{"compound": "FePtCu2", "space_group": "I-4m2", "system": "neutral Pt_Cu defect (site 1 of 2), 32 atoms per supercell", "method": "PBEsol", "remark": "doubtful", "M_tot per cell [μ_B]": 26.67}